DFT results

Cd2TiGeO6 (space group R3), -2% biaxial strain in the (0001) plane by PBE -> volume per atom 11.8 Å^3/atom
NaLaFeTaO₆ (space group F4̄3m), at p = 9 GPa by PBEsol (remark: doubtful) -> volume per atom 10.9 Å^3/atom
GeSi5N8 (space group Pm), -1.5% biaxial strain in the (001) plane by GFN1-xTB (tight binding) -> volume per atom 11.4 Å^3/atom
Pa₃Sb₄ (space group I4̄3d), uniaxial strain ∥ [110]: +0.5% by PBEsol -> volume per atom 26.3 Å^3/atom
cubic Mg₂Ge by r²SCAN -> volume per atom 21.5 Å^3/atom
Mg₂CeCu₉ (space group P6₃/mmc), -1% (112̄0) biaxial strain by LDA -> volume per atom 13.5 Å^3/atom
In₃SbP₂ (space group I4̄m2), -1.5% (110) biaxial strain by PBE -> volume per atom 29.2 Å^3/atom
YMnCo (space group Imma), -2% biaxial strain in the (001) plane by PBEsol -> volume per atom 14.9 Å^3/atom
B₂NP (space group P6̄m2) by LDA -> volume per atom 11.8 Å^3/atom
Rb2PdAgF6 (space group I4/mmm), -3% uniaxial strain along [001] by PW91 -> volume per atom 16.9 Å^3/atom
KScPb₂O₆ (space group Amm2), at p = 8 GPa by PET-OMat-S (machine-learned potential) -> volume per atom 14.7 Å^3/atom
CdAs₂ (space group I4₁22) by r²SCAN -> volume per atom 25.5 Å^3/atom